When the precursor complex in the gas-phase ligand metathesis of IrCl(CO)<sub>3</sub> with BH<sub>3</sub> giving IrH(CO)<sub>3</sub> and BH<sub>2</sub>Cl (singlet state) is calculated with ωB97X-D3(BJ), the d(Ir–Cl) for the bond broken by the reaction is 2.32 angstrom, the Ir–Cl Mayer BO (bond cleaved in the reaction) is 0.79, the d(B–H) for the bond broken by the reaction is 1.20 angstrom, the B–H Mayer BO (bond cleaved in the reaction) is 0.99, the Ir-H bond distance (bond that forms during the reaction) is 2.75 angstrom and the Mayer bond order for the iridium–hydrogen bond established in the course of the reaction is 0.00.
We ran BEEF-vdW on rescaled rev-vdW-DF2 geometries on substitutional Ge on the Si site 4.5 Å below the Mo/Si-terminated (110) surface of tetragonal MoSi<sub>2</sub> (remark: the same calculation in rev-vdW-DF2 missed its lab check on pure metals) and found that its ΔE<sub>sub</sub> (Ge from Ge(s), Si to Si(s)) is 0.74 eV.
We ran DD-PBE0 on HSE06 geometries on As<sub>O</sub> in alpha-Al<sub>2</sub>O<sub>3</sub> (R-3c, no. 167) (charge 0, spin 1/2, about C2 symmetry, nucleus: Al with 5 O at 1.76 to 2.17 Å and 1 As at 2.15 Å, 2.15 Å from the atom with the most spin, mean of 2 alike) (remark: the isotropic part lacks core polarization) and found that its isotropic component of the aluminum-27 hyperfine interaction is -25.2 MHz and its b(²⁷Al) = (A<sub>∥</sub> − A<sub>iso</sub>)/2 is 1.08 MHz.
When cubic rocksalt (B1) GaN with zinc and silicon substituting 8.33% and 8.33% of the cations, respectively (zero external stress, random alloy modelled by one Ga<sub>40</sub>Zn<sub>4</sub>Si<sub>4</sub>N<sub>48</sub> SQS) is calculated with HSE06 on r²SCAN+rVV10 geometries (remark: this method missed its lab check), the computed electronic band gap (counting any defect levels) is 1.98 eV.
When Li<sub>Ni</sub> in Ni1 Si1 (Pnma, no. 62) (element-rich limits at μ<sub>i</sub> = μ<sub>i</sub>(pure element) or where a vacancy formation energy reaches zero, other compounds neglected) is calculated with RPBE on r²SCAN geometries (remark: not checked against measurements), the dissolution energy of Li from bulk Li (Ni-rich) is 1.60 eV and the dissolution energy of Li from bulk Li (Si-rich) is 0.68 eV.
We ran r²SCAN+rVV10 on H2S adsorbed on amorphous Si3N4 with 4.3 NH2 and 4.3 NH per nm² (coverage 0.86 per nm², intact) (remark: one small patch, and a learned potential made the glass; the surface is metastable, as it has a lower form) and found that its d<sub>min</sub>(H···N) for S-H···N hydrogen bonds donated by the adsorbate is 1.88 angstrom and its largest change in S-H bond length on adsorption is 0.045 angstrom.
When the etch step (*O)SiF3 + CHF3(g) → *OCHF2 + SiF4(g) (CHF3 breaking the last Si-O back bond; once the site has reacted with 2 HF) on low-cristobalite SiO<sub>2</sub>(101) surface with 4.9 F per 100 Å² (1.63 nm² supercell) is calculated with r²SCAN+rVV10 (remark: this method missed its lab check on barriers), the E<sub>act</sub> (adsorbed reactants → TS) is 2.42 eV, the E<sub>TS</sub> (relative to separated reactants) is 2.19 eV, the reverse barrier from the adsorbed products is 2.50 eV and the overall activation barrier including desorption (largest uphill energy difference from any state to a later one) is 2.42 eV.
We ran r²SCAN + T-matrix and Boltzmann transport on Co<sub>Si</sub> in diamond cubic Si (defects of charge -1, ignoring scattering from mobile carriers) (remark: this method missed its lab check on dopants that give free carriers; rough, as its electronic state depends on the k-points; its structure depends on the supercell's size) and found that its defect concentration for a 10% reduction in lattice thermal conductivity at 300 K is 1.8e+18 cm^-3 and its defect concentration for a 50% reduction in lattice thermal conductivity at 300 K is 3.8e+19 cm^-3.
When dichlorobis(cyclopentadienyl)hafnium adsorbed on a full inhibitor layer of acetylacetone (enol) (bound by Hacac → C5H7O2* + ½ H2; 2.5 per nm²), less one molecule per cell, on clean (0001) facet of Ru (1.57 nm² surface unit cell) is calculated with transition-state theory on rev-vdW-DF2//r²SCAN+rVV10 (remark: not checked against measurements; with estimated vibrations), the activation energy for molecular desorption from the Arrhenius equation at 250 °C is 0.98 eV, the common logarithm of k<sub>des</sub> in s⁻¹ for the molecularly adsorbed species leaving intact at 150 °C is 6.9, the common logarithm of k<sub>des</sub> in s⁻¹ for the molecularly adsorbed species leaving intact at 250 °C is 9.1 and the common logarithm of k<sub>des</sub> in s⁻¹ for the molecularly adsorbed species leaving intact at 350 °C is 10.6.
We ran LAK on r²SCAN geometries on an O atom (bonded to 3 In at 2.08 to 2.13 Å) in amorphous In-Zn mixed oxide with a molar In-to-Zn ratio of 5:1 (sample 2, generated by quenching, no defect introduced) (remark: such values missed their lab check; a learned potential made the glass) and found that its electric quadrupole coupling constant C_Q of the O-17 nucleus is 3.93 MHz.
When substitutional W at the In site with added H near the interface between amorphous Al<sub>2</sub>O<sub>3</sub> and bixbyite In<sub>2</sub>O<sub>3</sub>(001) (6.6 Å from interface 1, on the bixbyite In<sub>2</sub>O<sub>3</sub> side) is calculated with HSE06 (remark: one site in one model; shallow levels aren't counted; the passivant doesn't stay bonded at the defect), the ground-state defect charge q for ε<sub>F</sub> at the valence-band maximum of In<sub>2</sub>O<sub>3</sub> (bixbyite) is 4 e and the q<sub>stable</sub> (E<sub>F</sub> = E<sub>CBM</sub> of bixbyite In<sub>2</sub>O<sub>3</sub>) is 3 e.
We ran ωB97M-V//r²SCAN+rVV10 on the reaction Ga* + 3 F* + Hhfac(g) → Ga vacancy + GaF2(hfac)(g) + HF(g) at a top Ga atom (originally bonded to 5 F) on fivefold site on the (01-12) surface of GaF<sub>3</sub> (surface unit cell of 2.01 nm²) (remark: r2SCAN+rVV10 missed its lab check on which materials etch) and found that its overall reaction energy per removed atom is 3.71 eV.